Compound; Space group; Case; experimental value; Theory; Remark; Net magnetic moment [μB per atom]
Fe2CoNi; Cmcm; (001) surface plane, 8.2 Å thick; -; GGA-PBE; -; 2.0
MnSbS2Br; C2/m; (010) surface plane, 7.6 Å thick; -; GGA-PBE; -; 1.0
Ti3VO8; Cm; -; -; GGA-PBEsol; -; 0.1
Ta2NbGe4Si2; -; (001) film, ca. 13 Å thick, in the ordered crystal's own setting, outermost Ge sites occupied by V; -; r2SCAN meta-GGA; -; 0.5
VFe; Pm-3m; (110) surface plane, 8.0 Å thick; -; DFT-LDA; -; 0.0
CoCu2; I4/mmm; (100) surface plane, 4.9 Å thick; -; GGA-PBEsol; -; 0.6
γ-iron disilicide; -; -; -; GGA-PBE; doubtful; 0.1
CoCu; C2/m; (100) surface plane, 4.1 Å thick; -; GGA-PBE; -; 0.8
L12 PtNi3; Pm-3m; (111) surface, 8.3 Å film; -; GGA-PBE; -; 0.6
FeCo; Pm-3m; -; saturation moment per atom 2.5 μB (ordered CsCl type, 298 K, atomically ordered, approximate value); r2SCAN meta-GGA; -; 2.4
NiCu; C2/m; (110) surface, 9.5 Å film; -; GGA-PBEsol; -; 0.2
TiFeS2; P-3m1; -; -; RPBE; doubtful; 0.6